Simulation summary

Hf₀.₅Zr₀.₅O₂:(Sc,Ta) in the polar Pca2₁ phase, on 12.5% and 12.5% of cation sites respectively, unstressed, one Hf₁₂Zr₁₂Sc₄Ta₄O₆₄ special quasi-random structure, single-domain, long axis labelled 1, positive 3 along the polarization relative to the fluorite parent phase by LDA (remark: not checked against measurements) => stiffness tensor element c11 404 GPa, stiffness tensor element c22 399 GPa, stiffness tensor element c33 381 GPa, stiffness tensor element c23 133 GPa, stiffness tensor element c13 123 GPa, stiffness tensor element c12 162 GPa
gas-phase reaction SiCl3(NiPr2) → SiCl3 + NiPr2 by CCSD(T)//PBE0-D3(BJ) (remark: not checked against measurements) => bond dissociation enthalpy (BDE) at 298 K 403.8 kJ mol⁻¹
the gas-phase reaction Ru(C2H5)Cp(CO) + SiH3NHSiH3 → RuH(N(SiH3)2)(C2H5)Cp(CO), second reactant: a molecular model of an imide bridge; surface modeled: silicon nitride by ωB97M-V//ωB97X-D3(BJ) (remark: not checked against measurements; a species has a lower, rearranged form) => H(products) − H(reactants) at 298 K 42.6 kJ mol⁻¹, ΔGr at 1 bar and 100 °C 119.3 kJ mol⁻¹, ΔGr at 1 bar and 200 °C 139.5 kJ mol⁻¹, ΔGr at 1 bar and 300 °C 159.5 kJ mol⁻¹, ΔGr at 1 bar and 400 °C 179.2 kJ mol⁻¹
Cu(111) (clean surface), ordered monolayer of the thiol C6HF5S (R-SH → RS* + ½ H2, R = pentafluorophenyl), areal density 3.04 nm⁻², 1-molecule supercell by BEEF-vdW on rev-vdW-DF2 geometries (remark: not checked against measurements) => work function of the bare surface 4.97 eV
baddeleyite-type HfO₂, Au interstitial, net magnetization 1 μB (q = 0), 0 μB (q = -1) by r2SCAN (remark: one charge is never the lowest (negative U); this method missed its lab check) => acceptor ionization energy (0/-) 2.72 eV, (0/-) acceptor level below the conduction band 1.87 eV
Si₂N₂O (#36), silicon–nitrogen divacancy (v_Si–v_N), most stable configuration of each charge state by r2SCAN (remark: not checked against measurements) => relaxation volume of the defect with charge 0 -16.6 Å3
(101) surface of α-cristobalite SiO₂ with 4.9 Q³ silanols/nm², band of the antisymmetric N-H stretch of NH2 bonded to Mo (one mode per cell) at the reacting site after the step O-MoCl4* + NH3 → O-MoCl3(NH2)* + HCl (earlier: MoCl5 binds at O-H and loses Cl as HCl), A_cell = 1.6 nm² by PBEsol (remark: the product may have lower forms) => bond length averaged over the stretching bonds 1.026 Å
amorphous oxide of In and Zn in the atomic ratio 1:3, In atom (neighbours O at 2.08, 2.09, 2.15, 2.16 and 2.33 Å; nearest metal Zn at 3.11 Å; 3.46 Å from the defect) at interstitial H (charge 0; as H on metal; nearest metals Zn at 1.7 Å, Zn at 1.8 Å, Zn at 2.5 Å, Zn at 2.8 Å and Zn at 2.8 Å) by r2SCAN (remark: a learned potential made the glass; the structure isn't a minimum in HSE06; this form is never the stable one in HSE06) => atomic s spin population ρs in the PAW sphere -0.001 electrons, p contribution to the atom's net spin in its projector augmented-wave (PAW) sphere -0.001 electrons, d spin density integrated over the atom's PAW sphere 0.000 electrons
transition structure for OsH(O)₃(BH₂O) formation by gas-phase addition of BH₃ to OsO₄, singlet PES, step 2/2 by ωB97X-D3(BJ) => imaginary frequency magnitude 241 cm^-1, d(Os–B) of the additional bond between the reactants 2.65 Å, order of the additional osmium-boron bond between the two reacting species from Mayer analysis 0.17, Hirshfeld charge of the first reactant fragment -0.06 e
amorphous phase of In-Ga-Zn-O with 5:1:3 cation stoichiometry, O atom (neighbours Zn at 1.99 Å (which has 4 O), Zn at 1.99 Å (4 O), Ga at 2.05 Å (5 O), In at 2.10 Å (5 O)), non-defective cell, melt-quench realization 3, spectrum broadened by 1 eV, photon energies calibrated using the experimental ZnO peak by r2SCAN with a full core hole (remark: not checked against measurements; a learned potential made the glass) => X-ray absorption cross-section σ at O K-edge peak 1 of 3 1.01 Mb, maximum cross-section σ_max of O K-edge absorption peak 2 of 3 0.95 Mb, O K-edge XAS peak height (absolute cross section, 3rd of 3 peaks) 0.46 Mb
heavily tellurium-doped GaN (P63mc, 2.78% of the nitrogen replaced, 1.2×10²¹ dopant atoms/cm³), periodically doped with neutral impurities, r2SCAN cell parameters from before doping, excluding SOC by LAK on r2SCAN geometries (remark: the same calculation in HSE06 missed its lab check) => shift of the absorption onset to higher energy on filling the rigid bands of the undoped host with as many electrons 1.488 eV, optical mass for the same number of electrons added to the frozen bands of the undoped host 0.460 m₀, bare plasma frequency ωp of the pristine host under rigid-band n-type doping to the same carrier density 1.91 eV
diamond cubic Si (#227), vanadium substitutional, chemical potentials referenced to the elemental phases by HSE06 (remark: not converged with the cell's size; a hybrid suits this metal reservoir poorly; not checked against measurements) => formation energy in the 0 charge state with the Fermi level at the valence band maximum 2.23 eV